Calculated properties

C_O in the TiN(001)/m-HfO2(010)/TiN(001) stack with 3.7 excess O per nm², N = 9.4×10¹³ cm⁻², 2.2 Å from the electrode's outermost plane at interface 1, site with 2 Hf and 1 Ti bonds by DFT (r2SCAN) (remark: one site in one model; not checked against measurements) -> defect formation energy (DFE) at the electrode's EF, w.r.t. C(graphite) and molecular O2 6.77 eV
H on O's site in a stack of amorphous HfO2 between W(110) electrodes with 6.2 more O per nm², 1.3 Å from the electrode's outer plane at interface 1, at a site bonded to 1 Hf + 2 W, 8.8×10¹³ per cm² by hybrid DFT (HSE06) (remark: one site in one model; not checked against measurements) -> E_f at the electrode's EF (H2 and O2 molecule references) 3.58 eV